Calculations on the (110) face of TiVCrMn (space group P4mm, tetragonal) (8.2-Å-thick slab) with HSE12s (remark: doubtful: it includes the strain energy of another functional's geometry) yield a specific surface energy of 2.88 J/m².
With rSCAN, we obtain for the (010) face of Pb5S3Te2 (space group R-3m, rhombohedral) (8.7-Å-thick slab) (remark: doubtful: it includes the strain energy of another functional's geometry) a specific surface energy of 0.26 J/m².